Calculated properties

With r²SCAN+rVV10, we obtain for a shorted capacitor of polar (Pca21) Hf0.5Zr0.5O2 (001) between N-ended TiN(111) electrodes (8 cation planes thick, ordered alloy, rock-salt TiN strained to fit the film, abrupt single-domain model, polarization counted from cubic fluorite, with 1/2 O added for each outermost cation at its top interface, polarized away from the top interface, at the interface that the polarization points toward) (remark: not checked against measurements; an electrode reconstructed; the film reconstructed here) a distance along the interface normal from the film's last cations to the 1st electrode layer of 2.17 Å, an out-of-plane buckling of the electrode's atomic layer adjacent to the film of 0.15 Å, a Bader charge summed over the near half of the electrode, per interface area of -2.33 e/nm², a mean QTAIM charge of the outermost O atoms in the film of -1.26 e and a greatest out-of-plane protrusion of the film's O atoms past its interfacial cation layer of 0.56 Å.

Calculations on a short-circuited Mo(110)/ZrO2(001)/Mo(110) capacitor with a polar Pca2_1 film (8 cation planes thick, bcc Mo strained to fit the film, abrupt single-domain model, polarization counted from cubic fluorite, with 1 O removed for each outermost cation at its top interface, polarized away from the top interface, at the interface that the polarization points away from) with r²SCAN+rVV10 (remark: not checked against measurements) yield a distance along the interface normal from the film's last cations to the 1st electrode layer of 2.61 Å, an out-of-plane buckling of the electrode's atomic layer adjacent to the film of 0.12 Å and a Bader charge summed over the near half of the electrode, per interface area of -3.66 e/nm².

Calculations on a short-circuited metal/ferroelectric/metal stack of wurtzite Al0.67Sc0.33N (0001) on Pt(111), topped by Pd(111) (8 cation planes thick, ordered alloy with zigzag chains of the rarer cation, fcc Pt and fcc Pd strained to fit the film, abrupt single-domain model, polarized toward the top interface, at the interface that the polarization points away from) with r²SCAN+rVV10 (remark: not checked against measurements) yield a distance along the interface normal from the film's last cations to the 1st electrode layer of 2.57 Å, an out-of-plane buckling of the electrode's atomic layer adjacent to the film of 0.39 Å, a Bader charge summed over the near half of the electrode, per interface area of 0.47 e/nm², a mean QTAIM charge of the outermost N atoms in the film of -1.82 e and a greatest out-of-plane protrusion of the film's N atoms past its interfacial cation layer of 0.50 Å.